wurtzite AlN alloyed with Mg and V at 4.17% and 2.08% of the cation sites, respectively, no applied stress, one SQS realization with cell contents Al₄₅Mg₂VN₄₈ | r2SCAN+rVV10 | effective coordination number of aluminum 4.0 | mean bond length at Al sites 1.889 angstrom | effective coordination number of magnesium 4.0 | mean bond length at Mg sites 2.032 angstrom | effective coordination number of vanadium 4.0 | mean bond length at V sites 1.824 angstrom
tetragonal Hf₀.₅Zr₀.₅O₂ in P42/nmc with Al at 3.12% and Ga at 3.12% of the cation sites and O vacancies at 1.56% of the O sites for charge neutrality, no applied stress, one SQS realization with cell contents Hf₁₅Zr₁₅AlGaO₆₃ | r2SCAN+rVV10 | effective coordination number of aluminum 4.0 | mean bond length at Al sites 1.818 angstrom | effective coordination number of hafnium 6.3 | mean bond length at Hf sites 2.118 angstrom | effective coordination number of zirconium 6.6 | mean bond length at Zr sites 2.146 angstrom
Ca-Zr co-doped h-BN-like AlN (12.5% Ca, 12.5% Zr of cation sites), constrained to be planar, no applied stress, one SQS realization with cell contents Al₃₆Ca₆Zr₆N₄₈ | r2SCAN+rVV10 | effective coordination number of aluminum 4.3 | mean bond length at Al sites 1.962 angstrom | effective coordination number of zirconium 4.7 | mean bond length at Zr sites 2.109 angstrom | effective coordination number of calcium 4.8 | mean bond length at Ca sites 2.254 angstrom
rs-Al₀.₆₇Sc₀.₃₃N doped with 12.5 cat.% Be and compensated by V_N on 4.17% of the N sites, no applied stress, one SQS realization with cell contents Al₂₆Sc₁₆Be₆N₄₆ | r2SCAN+rVV10 | effective coordination number of aluminum 5.4 | mean bond length at Al sites 2.040 angstrom | effective coordination number of scandium 5.7 | mean bond length at Sc sites 2.167 angstrom | effective coordination number of beryllium 3.0 | mean bond length at Be sites 1.723 angstrom